Computed values

crystal & system & functional & remark & Zr 3d5/2 binding energy shift relative to the substrate peak [eV] & Zr 3d5/2 core-level shift from the substrate line (final-state part only) [eV] \\
\hline
hydroxylated monoclinic ZrO2(-111), with 4.5 bridging OH per nm² & surface Zr atom (bonded to 7 O, and to O of the adsorbate; 1.2 Å below the adsorbate-free surface's top heavy atom) beside intact adsorbed dicobalt hexacarbonyl tert-butylacetylene, coverage 0.75 per nm² & r2SCAN ΔSCF on r2SCAN+rVV10 geometries & its lab check passed, but had no case like this; at best metastable, as a reacted form is lower; less sure, as electrons probably drifted into a level that the hole pulls down; less sure for a transition metal in a compound & 0.51 & 0.02 \\